Calculated properties

r2SCAN+rVV10 gives Tl6TeI2Cl2 [C2/m] an average QTAIM atomic volume of Tl of 32.2 Å3, an average QTAIM atomic volume of Te of 43.6 Å3, an average QTAIM atomic volume of I of 46.1 Å3 and an average QTAIM atomic volume of Cl of 29.8 Å3.

r2SCAN predicts that Ca<sub>2</sub>PtAl<sub>3</sub> [P6<sub>3</sub>/mmc] has an average QTAIM atomic volume of Ca of 13.8 Å3, an average QTAIM atomic volume of Pt of 37.5 Å3 and an average QTAIM atomic volume of Al of 17.8 Å3.

r2SCAN predicts that ZnAl3 [R-3m] has an average QTAIM atomic volume of Zn of 16.5 Å3 and an average QTAIM atomic volume of Al of 15.3 Å3.

r2SCAN predicts that SrCo2GeN [Cmcm] has an average QTAIM atomic volume of Sr of 15.8 Å3, an average QTAIM atomic volume of Co of 13.1 Å3, an average QTAIM atomic volume of Ge of 18.5 Å3 and an average QTAIM atomic volume of N of 12.9 Å3.

r2SCAN gives Li2TaSbO6 [R3] an average QTAIM atomic volume of Li of 3.0 Å3, an average QTAIM atomic volume of Ta of 8.9 Å3, an average QTAIM atomic volume of Sb of 8.7 Å3 and an average QTAIM atomic volume of O of 13.3 Å3.

r2SCAN predicts that Rb3MoN3 [Cmcm] has an average QTAIM atomic volume of Rb of 26.6 Å3, an average QTAIM atomic volume of Mo of 12.5 Å3 and an average QTAIM atomic volume of N of 20.0 Å3.

r2SCAN+U predicts that Na<sub>2</sub>Co(HPO<sub>3</sub>)<sub>2</sub> [P2<sub>1</sub>2<sub>1</sub>2<sub>1</sub>] has an average QTAIM atomic volume of Na of 8.6 Å3, an average QTAIM atomic volume of Co of 9.2 Å3, an average QTAIM atomic volume of H of 9.7 Å3, an average QTAIM atomic volume of P of 3.6 Å3 and an average QTAIM atomic volume of O of 15.8 Å3.

r2SCAN predicts that Cu6SnSi [Pmm2] has an average QTAIM atomic volume of Cu of 11.9 Å3, an average QTAIM atomic volume of Sn of 17.4 Å3 and an average QTAIM atomic volume of Si of 14.2 Å3.

r2SCAN gives Gd<sub>2</sub>Ti<sub>2</sub>O<sub>7</sub> [C2/m] an average QTAIM atomic volume of Gd of 15.5 Å3, an average QTAIM atomic volume of Ti of 8.0 Å3 and an average QTAIM atomic volume of O of 17.2 Å3.

r2SCAN+rVV10 gives Cs<sub>4</sub>La<sub>6</sub>OsBr<sub>13</sub> [P-1] an average QTAIM atomic volume of Cs of 41.4 Å3, an average QTAIM atomic volume of La of 24.3 Å3, an average QTAIM atomic volume of Os of 37.4 Å3 and an average QTAIM atomic volume of Br of 42.4 Å3.

r2SCAN predicts that Sc<sub>2</sub>RhZn [Fm-3m] has an average QTAIM atomic volume of Sc of 11.0 Å3, an average QTAIM atomic volume of Rh of 27.4 Å3 and an average QTAIM atomic volume of Zn of 20.3 Å3.

r2SCAN predicts that V5Se8 [C2/m] has an average QTAIM atomic volume of V of 10.4 Å3 and an average QTAIM atomic volume of Se of 26.4 Å3.

r2SCAN+rVV10 gives In(TeO3)Br [P21/c] an average QTAIM atomic volume of In of 12.3 Å3, an average QTAIM atomic volume of Te of 17.5 Å3, an average QTAIM atomic volume of Br of 33.2 Å3 and an average QTAIM atomic volume of O of 13.5 Å3.

r2SCAN+rVV10 gives Ba<sub>2</sub>PtAs<sub>2</sub> [C2/m] an average QTAIM atomic volume of Ba of 27.4 Å3, an average QTAIM atomic volume of Pt of 27.0 Å3 and an average QTAIM atomic volume of As of 30.4 Å3.

r2SCAN predicts that MgZnF<sub>4</sub> [Pnc2] has an average QTAIM atomic volume of Mg of 4.5 Å3, an average QTAIM atomic volume of Zn of 8.6 Å3 and an average QTAIM atomic volume of F of 13.3 Å3.

r2SCAN+rVV10 gives C<sub>5</sub>H<sub>8</sub>N<sub>2</sub>O<sub>4</sub>S [P2<sub>1</sub>/c] an average QTAIM atomic volume of C of 10.0 Å3, an average QTAIM atomic volume of H of 4.3 Å3, an average QTAIM atomic volume of O of 16.5 Å3, an average QTAIM atomic volume of N of 15.0 Å3 and an average QTAIM atomic volume of S of 3.6 Å3.